Calculated properties

Calculations on the Zr6FeTe2 (21-30) surface (P-62m, #189) (outermost layer half a layer of Zr, subsurface Zr, Te, 2 Zr and Fe) with r²SCAN yield a work function of 3.27 eV.
Calculations on the (001) surface of YNiBC (P4/nmm) (ending in YC over B) with r²SCAN yield an outer atoms move out from slab middle (Y) of -0.03 Å and an outer atoms move out from slab middle (C) of 0.02 Å.
With r2SCAN+rVV10 with HSE06 band edges, we obtain for interstitial Ac in AcCl3 (P63/m) a transition level above valence band (0/-1) of 6.24 eV and a transition level below conduction band (0/-1) of 0.13 eV.
Calculations on Zn_Ga-Vac_In in InGaZnO4 (P2/m, #10) (alloy with ordered site occupancy) with r²SCAN (remark: Zn_Ga–v_In can rearrange into a lower defect) yield a binding energy (positive if they attract) (Zn_Ga(-1) + v_In(-2) → Zn_Ga–v_In(-3)) of -0.48 eV.
With r²SCAN, we obtain for the TbAuIn (10-10) surface (P-62m, #189) (outermost layer half a layer of TbAuIn, subsurface In) an outer atoms move out from slab middle (Au) of -0.24 Å, an outer atoms move out from slab middle (In) of 0.36 Å and an outer atoms move out from slab middle (Tb) of -0.30 Å.
Calculations on the Ga4SnO8 (001) surface (C2/m, #12) (outermost layer O, subsurface Ga) with r²SCAN yield a surface energy of 1.17 J/m².
With r²SCAN, we obtain for a randomly mixed alloy of Sr0.875Ba0.125Gd2O4 (Pnma, #62) a mean sizes of spin moments in atomic spheres (Gd) of 6.84 μB.
Calculations on Tb on Ca's site in KCa4(BO3)3 (Ama2) (site 4a at 0 0 0.47, in the growth that favours it most) with r2SCAN with HSE06 band edges yield a formation energy with Fermi level at valence band top (charge +1) of -3.90 eV and a formation energy with Fermi level at valence band top (charge -1) of 7.35 eV.
Calculations on F_O in B2O3-II (4a position with (x, y, z) = (0, 0.25, 0.93)) with DD-RSH-CAM (remark: further charges may be stable) yield a transition level above valence band (+1/-1) of 7.59 eV and a transition level below conduction band (+1/-1) of 5.37 eV.
With r2SCAN+rVV10, we obtain for the (001) surface of MgHg2CdSe4 (I-42m) (ending in half a plane of Hg over 2 Se) an outer atoms move out from slab middle (Hg) of -1.33 Å.
With r2SCAN with HSE06 band edges, we obtain for N_Ge in Ge5Si11 (P1, #1) (under growth conditions most conducive to the defect, on the 1a site at (0.0, 0.87, 0.37)) a formation energy with Fermi level at valence band top (charge +1) of 3.49 eV, a formation energy with Fermi level at valence band top (charge 0) of 3.50 eV and a formation energy with Fermi level at valence band top (charge -1) of 4.18 eV.
Calculations on Pb_Bi in TlBiS2 (R-3m, #166) (growth conditions most conducive to defect formation) with r2SCAN+rVV10 with HSE06 band edges yield a formation energy with Fermi level at valence band top (charge 0) of 0.28 eV and a formation energy with Fermi level at valence band top (charge -1) of 0.28 eV.